GeSb2Te4, sheet by SCAN (remark: doubtful) → electron affinity 4.24 eV
Sb₂S₃, nanosheet, uniaxially strained by +4.8% along a shortest lattice vector by PBEsol → electron affinity 5.51 eV
GaTe, sheet by PBE → electron affinity 3.69 eV
ordered Hf₀.₅Zr₀.₅NBr, nanosheet, in-plane uniaxial ε = +1.5%, ⊥ shortest lattice translation by LDA → electron affinity 4.67 eV
GaS, nanosheet, in-plane uniaxial ε = +1%, ⊥ shortest lattice translation by HSE06@PBE → electron affinity 3.64 eV
GeSb₂SeTe₃, nanosheet, uniaxially strained by +1% along a shortest lattice vector by PBE0@PBE (remark: doubtful) → electron affinity 4.82 eV
SnSe, nanosheet, strained +3% along both in-plane axes by PBEsol → electron affinity 3.64 eV
HfZrS4, sheet, +2.4% uniaxial strain along a shortest lattice vector by r2SCAN → electron affinity 5.18 eV
Bi₂AlSbTe₆, nanosheet by PW91 (remark: doubtful) → electron affinity 4.20 eV
BiSb₅Te₉, nanosheet, uniaxially strained by +2% along a shortest lattice vector by PBE+D3(BJ) → electron affinity 4.53 eV
InCl, nanosheet, at the lattice parameters of InBr by PBE → electron affinity 2.59 eV
BiSbSeTe₂, nanosheet, in-plane uniaxial ε = +1.5%, ⊥ shortest lattice translation by PBEsol → electron affinity 4.58 eV
MgH₂O₂, nanosheet by r2SCAN → electron affinity 0.70 eV
InTe, nanosheet by HSE06@PBE → electron affinity 3.48 eV
SnPtSe4, sheet, +2% biaxial strain in its plane by LDA → electron affinity 4.91 eV
Ge2TeSe, sheet, -1% uniaxial strain along a shortest lattice vector by LDA → electron affinity 3.79 eV
WS₂, nanosheet, strained +2% along both in-plane axes by PBE → electron affinity 4.23 eV
ordered Sn₀.₅Ge₀.₅Bi₂S₄, nanosheet by PBEsol → electron affinity 5.30 eV
Zn2PBr, sheet, -0.75% uniaxial strain along a shortest lattice vector by HSE06@PBE (remark: doubtful) → electron affinity 3.59 eV
PbSnO₂, nanosheet, strained +4% along both in-plane axes by PBE (remark: doubtful) → electron affinity 3.28 eV
WSSe, nanosheet, strained +2% along both in-plane axes by RPBE (remark: doubtful) → electron affinity 4.54 eV
ordered ZrS₁.₅Se₀.₅, nanosheet by HSE06 → electron affinity 5.07 eV
BN, nanosheet by PBEsol+D3 → electron affinity 1.25 eV
SnBiSbTe4, sheet by PBE0@PBE → electron affinity 4.03 eV
Bi₂Te₃, nanosheet, strained -1% along both in-plane axes by PBE+D3 → electron affinity 4.32 eV
BiSb₃Se₃Te₃, nanosheet by HSE06@PBE (remark: doubtful) → electron affinity 4.42 eV
As₂Se₃, nanosheet by HSE06@PBE → electron affinity 4.31 eV
Hf₃SeS₅, nanosheet by HSE06@PBE → electron affinity 4.71 eV
BiSbSTe₂, nanosheet, strained -1% along both in-plane axes by PBE+SOC → electron affinity 4.59 eV
ordered CdS₀.₅Se₀.₅, nanosheet by RPBE (remark: doubtful) → electron affinity 4.19 eV
GeCrTe₃, nanosheet by PBE → electron affinity 4.61 eV
Hf₂TiS₆, nanosheet, strained +1.5% along both in-plane axes by TPSS → electron affinity 5.55 eV